Computed values

crystal	symmetry	case	method	average electron effective mass [mₑ]
C2N2O2Se	#62	P = 1 GPa	rVV10	1.88
LaCuOS (lanthanum copper oxysulfide)	#129	-	SCAN+rVV10	0.59